## gas-phase dissociative electron attachment e⁻ + AlMe2(NSi2H6) → AlMe2 + NSi2H6⁻
B2GP-PLYP-D3(BJ)//ωB97X-D3(BJ) results
remark: not checked against measurements
thermodynamic threshold energy at 0 K: 2.08 eV

## gas-phase dissociative electron attachment e⁻ + MgH(iPr) → Mg(iPr)⁻ + H
B2GP-PLYP-D3(BJ)//ωB97X-D3(BJ) results
remark: not checked against measurements
thermodynamic threshold energy at 0 K: 1.95 eV

## rutile SnO2 (P42/mnm), Ti on Sn's site, in its lowest form at each charge
DD-r2SCAN results
remark: not checked against measurements
relaxation volume in charge state 0: -4.8 Å^3
rate of change of formation energy with (001) in-plane biaxial tensile strain at charge 0: 57 meV/%
strain derivative of the defect formation energy under uniaxial tension along [100], charge state 0: 11 meV/%

## CCHCHCHCH(C)O/Ru(10-11) adsorption system
RPBE//rev-vdW-DF2 results
remark: the same calculation in rev-vdW-DF2 missed its lab check
ΔE_form with CH4, H2O and H2 gases as the energy reference: 7.82 eV

## regular O atom near the a-HfO2/a-InGaZn4O7 interface, 5.4 Å into the amorphous HfO2 from interface 1, total charge +1, reaction: O-H → H on another O, sought towards the channel's middle
DFT (r2SCAN) results
remark: one path at one site in one model; the start is hardly a minimum; not checked against measurements
barrier for the forward reaction: 0.02 eV
EFS − EIS: -0.70 eV

## hydroxylated monoclinic ZrO2(-111), with 4.5 bridging OH per nm², reaction OH* + MeSO3H → O3SMe* + H2O (surface group's replacement), 1.33 nm² cell
r2SCAN+rVV10 results
remark: the product isn't quite the equation's
Zr–O distance for the bond formed in the reaction, in the product: 2.30 angstrom

## a-In–Ga–Zn–O with cation ratio In:Ga:Zn = 2:3:1, O atom (bonded to 1 In and 2 Ga; 2.86 Å from the defect) at an O vacancy holding two H (charge +2; as one H on metal and a hydroxyl; the missing O was bonded to 2 In, 1 Ga and 1 Zn; nearest metals Ga at 1.8 Å, In at 2.2 Å, Zn at 2.5 Å, In at 2.5 Å and In at 3.6 Å)
DFT (r2SCAN) results
remark: not checked against measurements; a learned potential made the glass; without the cell's charged background, about 0.2 eV higher per unit of positive charge; with the core hole its sign may differ
O 1s binding energy shift in the initial-state approximation, relative to the O mean in the pristine film: 0.00 eV
initial-state O 1s core-level binding energy shift relative to the same atom in the defect-free structure: 0.04 eV

## non-crystalline Ga-Zn oxide of metal composition Ga:Zn = 5:1, Zn atom (neighbours O at 1.96, 1.96, 2.02 and 2.11 Å; nearest metal Ga at 2.88 Å; 4.61 Å from the defect) at an O vacancy (charge +1; the missing O was bonded to 2 Ga and 1 Zn; nearest metals Ga at 1.5 Å, Zn at 2.3 Å, Ga at 2.4 Å, Ga at 3.0 Å and Zn at 3.5 Å)
DFT (r2SCAN) results
remark: a learned potential made the glass; this form is never the stable one in HSE06
s-orbital spin population in the atom's PAW sphere: 0.002 electrons
spin-up minus spin-down p occupancy of the atom's PAW sphere: 0.001 electrons
net spin of d character in the atom's projector augmented-wave sphere: 0.003 electrons

## a-Al2O3 (7.2 OH/nm²), WF6 adsorbed on a full inhibitor layer of aniline (bound by aniline + OH* → C6H6N* + H2O; 4.5 per nm²), less one molecule per cell,, A = 1.11 nm² per cell
r2SCAN+rVV10 results
remark: one patch of a glass that a learned potential made; the slab has a lower form
minimum F(molecule)–H(inhibitor) distance: 2.10 angstrom
minimum interatomic distance between F of the adsorbed molecule and H of the substrate surface: 1.79 angstrom
minimum W(molecule)–N(inhibitor) distance: 2.25 angstrom
Δz of the precursor's W from the undisturbed layer's top heavy atom, positive above it: -2.7 angstrom
total Bader charge of the adsorbed molecule: -0.43 e

## h-Al2Ti, cell chosen so that a < b
PBEsol + Boltzmann transport results
remark: the same calculation in r2SCAN missed its lab check
ρph along the a axis at 295 K: 13.5 μΩ·cm
ρph along the b axis at 295 K: 19.1 μΩ·cm
ρc(295 K), phonon-limited: 23.9 μΩ·cm
direction-averaged phonon-limited resistivity at 295 K: 17.9 μΩ·cm

## W(110) with a terrace Cl coverage of 3.5 nm⁻², etch step *WOCl2 + *Cl → WOCl3(g) (the W is an adatom, and takes Cl from the terrace), surface area of 1.13 nm² per cell
rev-vdW-DF2//r2SCAN+rVV10 results
remark: not checked against measurements; the open-shell product is less sure; the product is barely a minimum
ΔE_des of the gaseous product: 4.85 eV

## [1-210]-tilt (30-34) symmetric grain boundary in hexagonal close-packed titanium
DFT (r2SCAN) results
remark: not checked against measurements; r2SCAN puts another bulk phase lower
ideal work of separation referenced to relaxed pristine surfaces: 3.26 J m⁻²

## Ga1 In1 O4 Zn1 (#10), pair made of F on the O site and F at an interstitial site, cation-ordered structure, lowest-energy configuration for each charge state
DFT (r2SCAN) results
remark: not checked against measurements
relaxation volume in charge state 0: 10.3 Å^3
rate of change of formation energy with (001) in-plane biaxial tensile strain at charge 0: -220 meV/%
strain derivative of the defect formation energy under uniaxial tension along [100], charge state 0: -52 meV/%

## MoSi2-type Zr2Pd (#139)
RPBE results
a-axis lattice constant: 3.364 angstrom
unit-cell parameter c: 10.960 angstrom
observed: a = 3.306, c = 10.894 Å (MoSi2 type)

## bare RuAl(110), Co atom (bonded to 3 C and N, and to 2 Al and Ru of the surface) of intact adsorbed Co(CO)3(NO), coverage 1.00 per nm²
PBEsol ΔSCF on r2SCAN+rVV10 geometries results
remark: its lab check passed, but had no case like this; its calibration, in a metal, may not carry over; at best metastable, as a reacted form is lower; less sure for a transition metal in a compound
Co 2p3/2 core-level binding energy (CLBE, Fermi-level reference, aligned to one measured peak): 779.04 eV

## Pca2₁ ZrO2 with Ge on 12.5% of the cation sites, clustered on neighbouring sites, polarization flipped uniformly in a stress-free Zr28Ge4O64 cell, Pbcm route with oxygen moving to the other side of the cation planes
DFT (LDA) results
remark: not checked against measurements
ferroelectric switching barrier: 157.1 meV per formula unit
energy difference between the reversed and initial states at fixed dopant positions: -0.1 meV per formula unit
half the switched polarization along c: 82.5 μC/cm²